Calculations on an unsupported (100) nanosheet comprising 8 cationic layers of t-ZrO2 (P42/nmc) (indexed in a 3.6 × 3.6 × 5.2 Å basis, double-sided H2O adsorption, 3 per side per 37 Å² cell) with one-shot HSE06 on r2SCAN+rVV10 orbitals and geometries (remark: not checked against measurements; some molecules are loosely bound and turn easily; sensitive to the arrangement of H; the k-mesh can miss a band edge) yield an electron affinity (from the bulk band edge, mean of both faces) of 1.52 eV.
Calculations on a free-standing (101) film of 8 cation layers cut from polar orthorhombic (Pca21) HfO2 (polar axis c, 1×2 cell, with 3 × (F⁻ added on the positive face and O replaced by F on the negative face) per 73 Å² cell) with r2SCAN+rVV10 (remark: not checked against measurements; the k-mesh can miss a band edge) yield an electron affinity (from the bulk band edge, polarization's positive face) of 3.49 eV and an electron affinity (from the bulk band edge, polarization's negative face) of 2.25 eV.
With r2SCAN+rVV10, we obtain for a substrate-free Hf0.5Zr0.5O2 film 6 cation layers thick, cut parallel to the (100) plane of the antipolar Pbca crystal ((hkl) in the 10.0 × 5.2 × 5.1 Å cell setting, Hf/Zr ordered in alternate planes, in-plane ε_xx = ε_yy = -3%, no adsorbates) (remark: not checked against measurements; it may have no barrier to the lower form; only metastable; the k-mesh can miss a band edge) an electron affinity (from the bulk band edge, mean of both faces) of 3.57 eV.
With one-shot HSE06 on r2SCAN+rVV10 orbitals and geometries, we obtain for an isolated slab of 6 cation layers cleaved from bulk brookite TiO2 parallel to (001) (indexed in a 9.2 × 5.4 × 5.1 Å basis, double-sided HF adsorption, 5 per side per 50 Å² cell) (remark: not checked against measurements; some molecules are loosely bound and turn easily; sensitive to the arrangement of H; one-shot gaps come out too wide in this compound; the k-mesh can miss a band edge) an electron affinity (mean of both faces) of 4.12 eV and a computed band gap (counting any surface states) of 4.30 eV.